{"compound": "reduced-density amorphous InGaZnO4 (ρ = 4.75 g cm⁻³)", "system": "O atom (neighbours Ga at 1.85 Å (which has 4 O), Ga at 1.88 Å (4 O), In at 2.20 Å (6 O)), defect-free, quenched sample 6", "method": "r2SCAN ΔSCF", "remark": "not checked against measurements; a learned potential made the glass", "O 1s core-level binding energy shift relative to the O average in the defect-free film [eV]": -0.08}
{"compound": "low quartz (SiO2)", "system": "Ga_{Si} center, charge -1, atom: O with 1 Si at 1.58 Å and 1 Ga at 1.82 Å, 1.8 Å from the defect", "method": "r2SCAN ΔSCF", "remark": "such values missed their lab check", "ΔE_B(O 1s) relative to the perfect crystal [eV]": -2.35, "O 1s BE shift due to initial-state effects, relative to the perfect lattice [eV]": -1.94, "final-state relaxation contribution to the O 1s BE shift from the perfect-lattice value [eV]": -0.41}